DFT results

[r2SCAN] Hf6NbC7 in R-3m, rhombohedral, neutral N interstitial, 42-atom cell, from the pure elements (remark: doubtful): defect formation enthalpy ΔHf = 3.05 eV
[r2SCAN] ScGeSb3Te7 in P3m1, Si substituting for Sb (site 3 of 3), 1 in 9 (remark: doubtful: the moment doesn't fit the electron count, so bands are partly filled on this k-mesh): net μ_spin per cell = 0.556 μB, maximum site-projected spin moment = 0.090 μB
[r2SCAN] Ta10IrPd in P-1, triclinic: heat of formation = -0.22 eV/atom
[PBEsol] Rh6CoPt2(1 0 0) surface in C2/m, monoclinic, 16.2 Å film: surface energy σ = 2.93 J/m2
[r2SCAN+rVV10] SrRuFeO6(11-20) surface in P312, trigonal, 7.6 Å film: surface energy σ = 0.87 J/m2
[PBEsol] TaNb2B4 in Immm, orthorhombic: density of states N(E) averaged over approximately EF ± 0.4 eV = 0.290 states/eV per atom
[HSE06+D3(BJ)] TaNb2WSe8 in Pmm2, orthorhombic, neutral Ta self-interstitial, 24-atom cell, from the pure elements (remark: doubtful: it includes the strain energy of another functional's geometry): defect formation enthalpy ΔHf = -1.14 eV
[AM05] LiNbO3 in Pm, monoclinic, P at the O position (2-fold site), 1 in 18 (remark: doubtful: it includes the strain energy of another functional's geometry): substitutional energy = 6.09 eV
[N12] CaRuO3 in P6_322, hexagonal: density of states N(E) averaged over approximately EF ± 0.4 eV = 0.593 states/eV per atom, Voigt–Reuss–Hill shear modulus = 55.88 GPa, aggregate Young's modulus Y (VRH) = 144.6 GPa, C11 = 155.7 GPa, C12 = 81.87 GPa, C13 = 63.16 GPa
[PBEsol] V5O12 in P1, triclinic, Ti at the vanadium position (site 5 of 5), 10% Ti: net μ_spin per cell = 1 μB, maximum site-projected spin moment = 0.317 μB
[r2SCAN+rVV10] BaSbAs in P3m1, trigonal: density of states N(E) averaged over approximately EF ± 0.4 eV = 0.280 states/eV per atom
[r2SCAN] Ag2CuAsS4 in I-4, tetragonal, Ca at the Ag position (site 1 of 2), 1 in 10: calculated largest spacing between adjacent energy levels near the Fermi level = 0.438 eV, calculated E_LUMO − E_HOMO = 0.000 eV
[r2SCAN] YSc6N7 in Immm, orthorhombic, neutral Sc vacancy (site 1 of 3), 28-atom cell: average displacement of first-nearest-neighbor atoms away from the defect site = 0.155 Å, largest atomic shift in the host crystal = 0.171 Å
[PBEsol] Al2S3, Zn substituting for Al (6-fold site) in a sheet, 1 in 8: net μ_spin per cell = 1 μB, maximum site-projected spin moment = 0.192 μB
[PBEsol] Cs4CaF5 in I4/m, tetragonal: lowest zone-center optical phonon frequency (negative if imaginary) = 33.11 1/cm
[PBEsol] Al3GaC3 in Pm (remark: doubtful: it relaxed to a cell whose proportions differ from the given one's by over 8%): hole effective mass mh* harmonically averaged over directions = 0.620 m0, median optical excitation energy = 5.373 eV, enthalpy of mixing ΔH_mix from the R-3m end members Al4C3 and Ga4C3 = 5.402 meV atom⁻¹